Computed values

trigonal AlAmTeO6 in P-31c
functional: r²SCAN
nearest neighbours (Al–O): 1.91 Å
nearest neighbours (Te–O): 1.93 Å
nearest neighbours (Am–O): 2.40 Å

monoclinic AgS2Cl in C2/m
functional: r2SCAN+rVV10
mean Bader charge (Ag): 0.62 e
mean Bader charge (S): -0.02 e
mean Bader charge (Cl): -0.58 e

monoclinic TiP3O9 in Cc
functional: r2SCAN+U
elastic constant (C44): 42.6 GPa
elastic constant (C55): 44.4 GPa
elastic constant (C66): 48.3 GPa
elastic constant (C15): -19.7 GPa
elastic constant (C25): 3.3 GPa
elastic constant (C35): 5.8 GPa

tetragonal La2Pd4PtGe3 in P-4m2
functional: r²SCAN
mean Bader charge (La): 1.65 e
mean Bader charge (Pd): -0.62 e
mean Bader charge (Pt): -0.79 e
mean Bader charge (Ge): 0.00 e